Q: What does DFT (r2SCAN) give for La4Pd3O8 (I4/mmm)?
A: The ρ_calc is 7.56 g/cc, the ΔE vs. competing phases is 141 meV/atom, the cohesive energy is 5.90 eV per atom and the electronic density of states at the Fermi level N(EF) is 0.15 per eV per atom.

Q: What does DFT (r2SCAN) give for TaWC (P4/nmm)?
A: The ρ_calc is 16.10 g/cc, the cohesive energy is 8.26 eV per atom and the electronic density of states at the Fermi level N(EF) is 0.49 per eV per atom.